DFT results

Formula & Space group & Case & Theory & Remark & Result \\
\hline
NbSn2S6 & P-31m, #162 & 2D sheet, 1 layer & rVV10 & doubtful: the cells may differ in a second way, such as a distortion that only some of them made, so their differences needn't come from the stated change & work function 6.3 eV \\
ZnVO3 & Pnma & (100) surface, 7.7 Å film & PBEsol & - & work function 4.4 eV \\
BiSbS3 & C2/m, #12 & 2D sheet, 2 layers & N12-SX & - & electron affinity 4.4 eV \\
(100)-oriented Fr2MoOCl5 surface & I4mm, #107 & 7.3 Å film & PBEsol & - & net magnetic moment 0.1 μB per atom \\
ZrTiCoPd & - & (110)-cut slab, about 8 Å thick (on the ordered crystal's own axes) & LDA & - & work function 4.1 eV \\
Nb3S4 & P63/m, #176 & Fe_Nb, 1 in 12 & PBEsol & - & substitution energy 2.0 eV \\
LaY4Au5 & - & (110) film, about 10 Å thick & HSE06 & - & work function 3.2 eV \\
(110)-oriented AgIn2SbTe2 surface & Cmc21, #36 & 13.7 Å film & r2SCAN & - & surface energy 0.2 J/m² \\